Task: estimate the DFT-r2SCAN result for a Pt atom occupying a Cd lattice site in cubic cadmium sulfide [F-43m, cubic] (remark: the spin is unsure).
Answer: no. of unpaired e⁻ (charge 0) 2, no. of unpaired e⁻ (charge -1) 1, Pt site-projected magnetic moment inside the PAW augmentation sphere, defect charge 0 0.99 Bohr magnetons and Pt site-projected magnetic moment inside the PAW augmentation sphere, defect charge -1 0.53 Bohr magnetons

Task: estimate the DFT-r2SCAN result for a Re atom occupying an Al lattice site in YAl3N4 (yttrium aluminum nitride) [Cm, monoclinic] (ordered compound, not a random alloy, Wyckoff site 2a, 4 × N at d_avg = 1.96 Å) (remark: the spin is unsure).
Answer: no. of unpaired e⁻ (charge -2) 0.0, Re site-projected magnetic moment inside the PAW augmentation sphere, defect charge +3 0.61 Bohr magnetons, Re site-projected magnetic moment inside the PAW augmentation sphere, defect charge +2 1.24 Bohr magnetons, Re site-projected magnetic moment inside the PAW augmentation sphere, defect charge +1 0.75 Bohr magnetons, Re site-projected magnetic moment inside the PAW augmentation sphere, defect charge 0 1.36 Bohr magnetons and Re site-projected magnetic moment inside the PAW augmentation sphere, defect charge -1 0.69 Bohr magnetons

Task: estimate the DFT-r2SCAN result for a Nb atom occupying a Sc lattice site in cubic scandium oxide (at the 8a Wyckoff position with 6 O nearest neighbours, average distance 2.12 Å) (remark: the spin is unsure).
Answer: no. of unpaired e⁻ (charge +2) 0.0, no. of unpaired e⁻ (charge +1) 1, no. of unpaired e⁻ (charge 0) 2, no. of unpaired e⁻ (charge -1) 3, no. of unpaired e⁻ (charge -2) 2 and Nb site-projected magnetic moment inside the PAW augmentation sphere, defect charge +1 0.71 Bohr magnetons

Task: estimate the DFT-r2SCAN result for a P atom occupying an In lattice site in ordered In0.25Al0.75As [P-43m, cubic] (alloy with an ordered atomic arrangement).
Answer: no. of unpaired e⁻ (charge +2) 0.0, no. of unpaired e⁻ (charge +1) 1, no. of unpaired e⁻ (charge 0) 0.0, no. of unpaired e⁻ (charge -1) 1, P site-projected magnetic moment inside the PAW augmentation sphere, defect charge +1 0.10 Bohr magnetons and P site-projected magnetic moment inside the PAW augmentation sphere, defect charge -1 0.17 Bohr magnetons

Q: What does DFT-r2SCAN give for a Pt atom occupying a Si lattice site in zircon (ZrSiO4) (remark: the spin is unsure)?
A: The no. of unpaired e⁻ (charge +1) is 1, the no. of unpaired e⁻ (charge 0) is 0.0, the no. of unpaired e⁻ (charge -1) is 1, the no. of unpaired e⁻ (charge -2) is 0.0, the no. of unpaired e⁻ (charge -3) is 1 and the no. of unpaired e⁻ (charge -4) is 0.0.

Task: estimate the DFT-r2SCAN result for N in an interstitial position in ordered In0.5Al0.5P [P-4m2, tetragonal] (remark: the spin is unsure; a lower state may be missing).
Answer: no. of unpaired e⁻ (charge +1) 2, no. of unpaired e⁻ (charge 0) 1, no. of unpaired e⁻ (charge -1) 0.0, N site-projected magnetic moment inside the PAW augmentation sphere, defect charge +1 0.64 Bohr magnetons and N site-projected magnetic moment inside the PAW augmentation sphere, defect charge 0 0.09 Bohr magnetons

Task: estimate the r2SCAN+rVV10 result for a Ta atom occupying an Al lattice site in ordered AlSb0.5As0.5 [P-4m2, tetragonal] (alloy with an ordered atomic arrangement) (remark: the spin is unsure).
Answer: no. of unpaired e⁻ (charge +2) 0.0, no. of unpaired e⁻ (charge +1) 1, no. of unpaired e⁻ (charge 0) 2, Ta site-projected magnetic moment inside the PAW augmentation sphere, defect charge +1 0.67 Bohr magnetons and Ta site-projected magnetic moment inside the PAW augmentation sphere, defect charge 0 1.23 Bohr magnetons

Task: estimate the r2SCAN+rVV10 result for a Sn atom occupying a S lattice site in galena (lead sulfide) (remark: a lower state may be missing; the spin is unsure).
Answer: no. of unpaired e⁻ (charge -1) 1, no. of unpaired e⁻ (charge -2) 0.0 and Sn site-projected magnetic moment inside the PAW augmentation sphere, defect charge -1 0.16 Bohr magnetons

Q: What does DFT-r2SCAN give for a Nb atom occupying an Al lattice site in ordered Ga0.875Al0.125As [F-43m, cubic] (alloy with an ordered atomic arrangement) (remark: the spin is unsure)?
A: The no. of unpaired e⁻ (charge +2) is 0.0, the no. of unpaired e⁻ (charge +1) is 1, the no. of unpaired e⁻ (charge 0) is 2, the Nb site-projected magnetic moment inside the PAW augmentation sphere, defect charge +1 is 0.73 Bohr magnetons and the Nb site-projected magnetic moment inside the PAW augmentation sphere, defect charge 0 is 1.31 Bohr magnetons.